| Compound | Symmetry | Case | Method | Remark | Result |
|---|---|---|---|---|---|
| diamond cubic elemental silicon | Fd-3m | arsenic at an interstitial site (As_i), ground-state configuration in each charge state | DD-r²SCAN | - | lowest principal value of the defect elastic dipole, q = +1, Fermi energy at the valence-band maximum (expansion positive) 10.6 eV; intermediate principal value of the force dipole tensor (elastic dipole, positive for dilation of the crystal) in the +1 charge state, EF at the valence band top 11.0 eV; P1 in the +1 charge state for EF = Ev (elastic dipole principal values ordered P1 ≥ P2 ≥ P3, positive for dilatation of the crystal) 21.7 eV |
| CH2CCH dissociation into CH2 and CHC on the Si-terminated (011) surface of IrSi (lattice axes b < a < c) | - | - | harmonic transition-state theory on optB88-vdW//rev-vdW-DF2 | the same calculation in rev-vdW-DF2 missed its lab check on barriers | log10(kf/s⁻¹) at 200 °C 0.4; log10(kf/s⁻¹) at 300 °C 2.7; log10(kf/s⁻¹) at 400 °C 4.3; log10 kb (s⁻¹ per site, unit coverages) at 300 °C 6.1 |
| amorphous InGaZnO4 of low density (4.75 g/cm³) | - | O atom (neighbours Ga at 1.82 Å (which has 3 O), Zn at 1.94 Å (4 O), In at 2.07 Å (5 O); 2.84 Å from the defect) at an O vacancy (charge 0; the missing O was bonded to 2 In and 1 Ga; nearest metals In at 1.7 Å, Ga at 1.7 Å, In at 1.8 Å, Zn at 3.4 Å and In at 3.8 Å), 1 eV broadening, energy scale calibrated to ZnO's measured peak | r²SCAN with half a core hole | such values missed their lab check; a learned potential made the glass | O K-edge absorption onset at a cross section of 0.25 Mb 531.21 eV; normalized first moment of the O K-edge XAS spectrum over 528–548 eV 539.23 eV; photon energy of the 1st of 2 absorption maxima at the oxygen K edge 536.9 eV; position of the 2nd of 2 oxygen K-edge absorption peaks 547.0 eV |
| dissociation of adsorbed NH2NH into adsorbed NHNH and H on Ru(0001) | - | - | optB88-vdW//rev-vdW-DF2 | not checked against measurements | reaction energy relative to isolated adsorbed species, without coadsorbate interactions 0.04 eV |
| Ca and Zr co-doped wurtzite GaN (16.7% and 16.7% of cation sites, respectively) | - | stress-free, single Ga32Ca8Zr8N48 special quasirandom structure, collective polarization reversal through the hexagonal-BN-like intermediate | r²SCAN+rVV10 | not checked against measurements | polarization switching barrier 235.6 meV per formula unit; ΔE between final and initial polarization states, E_final − E_initial, with dopants kept on their original sites -3.9 meV per formula unit; switched charge density along c divided by two (Ps) 113.0 μC cm⁻² |
| InGaZnO4 (R3m) containing 3.1×10²¹ cm⁻³ of Zr_In defects (25% of In sites) | - | crystalline, Ga and Zn in distinct layers, ordered neutral dopants, lattice constants fixed at pristine r2SCAN values, SOC neglected | DFT (r2SCAN) | the same calculation in HSE06 missed its lab check; the Fermi level is uncertain | Fermi level position above the VBM 3.704 eV; optical band gap widening 1.960 eV |
| a-SiO2 (4.1 Si-CH3/nm²) | - | (dimethylamino)trimethylsilane adsorbed, 1.45 nm² surface unit cell | r²SCAN+rVV10 | one patch of a glass that a learned potential made; the slab may have a lower form | change in the cell's dipole moment on adsorption (positive if its positive end points outward) -0.04 e Å; zero-point energy correction to the adsorption energy 0.03 eV; harmonic adsorption entropy at 250 °C and 1 bar -174 J/(mol K) |
| amorphous mixed oxide of indium, gallium and zinc in the atomic proportions 5:1:3 | - | O atom (bonded to 2 In, 1 Ga and 1 Zn; 3.69 Å from the defect) at interstitial H (charge +1; as a hydroxyl; nearest metals Zn at 2.4 Å, In at 2.7 Å, Ga at 2.8 Å, In at 2.8 Å and Zn at 3.0 Å) | DFT (r2SCAN) | such values missed their lab check; a learned potential made the glass | ¹⁷O quadrupolar coupling constant C_Q -1.21 MHz; electric-field-gradient (EFG) asymmetry η 0.63 |
| aqueous conversion of [Fe(CN)2(H2O)4] (octahedral, quintet, ligand bound by 2 C) to [Fe(CN)2(H2O)4] (octahedral, singlet, ligand bound by 2 C) | - | ligand, in any protonation state: cyanide | LC-ωPBE-D3(BJ)/SMD//B3LYP-D4 with no outer waters | not checked against measurements | standard free energy change ΔG° at 25 °C 60.0 kJ mol⁻¹ |
| indium zinc oxide (amorphous, 1 In per 1 Zn) | - | O atom (bonded to 2 In and 1 Zn at 1.98 to 2.16 Å), no defects, quench #2 | DFT (r2SCAN) | such values missed their lab check; a learned potential made the glass | ¹⁷O quadrupolar coupling constant C_Q 3.82 MHz; electric-field-gradient (EFG) asymmetry η 0.62 |
| elementary step cyclo[C(CH2CH3)CH2CH2CH2CHCH]* → cyclo[C(CH2CH3)CH2CH2CHCHCH]* + H* on the Mo(110) surface | - | - | harmonic transition-state theory on RPBE//rev-vdW-DF2 | - | log10(kf/s⁻¹) at 200 °C 11.4; log10(kf/s⁻¹) at 300 °C 11.8; log10(kf/s⁻¹) at 400 °C 12.1; log10 kb (s⁻¹ per site, unit coverages) at 300 °C 6.3 |
| vacuum-separated HfO2 (111) slab containing 5 cation planes and constructed from the non-centrosymmetric orthorhombic structure (space group Pca2_1) | - | polar axis along c, each face with 1 extra O in peroxide form per 45 Å² surface cell | r²SCAN+rVV10 | not checked against measurements | mean bond length of peroxide O bound to 1 cation (at the polarization's negative face) 2.06 Å; mean Bader charge of peroxide O bound to 1 cation (at the polarization's negative face) -0.59 e; mean bond length of peroxide O bound to 2 cations (at the polarization's negative face) 2.17 Å; mean Bader charge of peroxide O bound to 2 cations (at the polarization's negative face) -0.74 e |
| P-O bond-breaking step in PSG wet etching by water alone (cluster model PO(OH)2-OSi(OH)3) | - | associative mechanism, in pure water, 3 extra water molecules treated explicitly | LC-ωPBE-D3(BJ)/SMD//B3LYP-D4 | this method missed its lab check; in ωB97M-V/SMD it lies below a neighboring minimum, so is no barrier from that side | Gibbs energy ΔG of transition state 2 (transfer of hydrogen) relative to the infinitely separated reactants at 25 °C 90.6 kJ mol⁻¹ |
| substrate-free TiO2 film (tetragonal rutile, P42/mnm) with (110) orientation and 3 layers of cations | - | clean surface | r²SCAN+rVV10 | not checked against measurements; the k-mesh can miss a band edge | mean electron affinity χ of the two faces, referenced to the bulk conduction band minimum 5.46 eV |
| *CH3CHCH → *CH3CCH + *H on the Co/Si-terminated CoSi(100) facet | - | - | RPBE//rev-vdW-DF2 | not checked against measurements | reaction energy relative to isolated adsorbed species, without coadsorbate interactions 0.87 eV |
| aqueous conversion of [ZnCl2(H2O)2] (tetrahedral, singlet) to [ZnCl2(H2O)3] (trigonal bipyramidal, singlet) | - | reaction balanced with liquid water | ωB97M-V/SMD//B3LYP-D4 with no outer waters | not checked against measurements | standard free energy change ΔG° at 25 °C 2.5 kJ mol⁻¹ |